Within vdW-DF3-opt2, OF2 (oxygen difluoride) (Pnma) is found to have an atomic volume of 13.8 Å^3/atom.